Simulation summary

hybrid DFT (HSE06) predicts that LuScIn2N4 (No. 139) (at 8 gigapascals) has a lowest optical phonon at the zone centre (negative if imaginary) of 126.8 cm⁻¹.

hybrid DFT (HSE06) predicts that Y4AuZn (No. 123) has a lowest optical phonon at the zone centre (negative if imaginary) of 48.52 cm⁻¹.

MACE-MPA-0+D3(BJ) (machine-learned potential) gives Cs2PbZn2S4 (No. 12) a lowest optical phonon at the zone centre (negative if imaginary) of 40.02 cm⁻¹.

r²SCAN+D3(BJ) gives N2Se3O (Cc) a lowest optical phonon at the zone centre (negative if imaginary) of 47.28 cm⁻¹.

DFT (r2SCAN) gives CaB2GeO6 (No. 148) a lowest optical phonon at the zone centre (negative if imaginary) of 186.8 cm⁻¹, a mean lattice thermal conductivity at 300 K of 13.25 W/(m K), a lattice thermal conductivity across the c axis at 300 K of 15.67 W/(m K), a lattice thermal conductivity along the c axis at 300 K of 8.401 W/(m K) and a mean lattice thermal conductivity at 300 K with a single isotope of each element of 13.55 W/(m K).

SevenNet-l3i5 (machine-learned potential) gives Ni8Sn (No. 139) (+3% (001) biaxial strain, out-of-plane dimension fixed) a lowest optical phonon at the zone centre (negative if imaginary) of 99.01 cm⁻¹.

DFT (PBEsol) predicts that chalcopyrite AuInS2 (at the lattice parameters of AgInS2) has a lowest optical phonon at the zone centre (negative if imaginary) of -26.10 cm⁻¹.

MACE-MPA-0 (machine-learned potential) gives InCrO2 (No. 166) ((11-20)-plane biaxial strain: +1%) a lowest optical phonon at the zone centre (negative if imaginary) of -44.41 cm⁻¹.

DFT (r2SCAN) gives La6Sb3Se2S (No. 12) (uniaxial strain ε = -1.5% along [010]) a lowest optical phonon at the zone centre (negative if imaginary) of 61.43 cm⁻¹.

BLYP predicts that TaS (No. 194) has a lowest optical phonon at the zone centre (negative if imaginary) of 87.83 cm⁻¹.

DFT (PBEsol) gives CdMg2SeTe2 (No. 21) (at the lattice parameters of CdMg2STe2) a lowest optical phonon at the zone centre (negative if imaginary) of -33.32 cm⁻¹.

rVV10 gives Hf2PtS4Se2 (C2/m) a lowest optical phonon at the zone centre (negative if imaginary) of 33.12 cm⁻¹.

DFT (r2SCAN) gives Cd3HgS2Se2 (R3m) (+2.25% shear strain between [0001] and [11-20]) a lowest optical phonon at the zone centre (negative if imaginary) of 19.92 cm⁻¹.

HISS predicts that Zr2CuAs4 (P-4m2) has a lowest optical phonon at the zone centre (negative if imaginary) of 82.65 cm⁻¹.

hybrid DFT (HSE06) gives PdPtH6 (R-3) (-0.8% biaxial strain in the (10-10) plane) a lowest optical phonon at the zone centre (negative if imaginary) of 145.9 cm⁻¹.

DFT (r2SCAN) predicts that LaCeIr2Ga6 (No. 38) has a lowest optical phonon at the zone centre (negative if imaginary) of 51.84 cm⁻¹.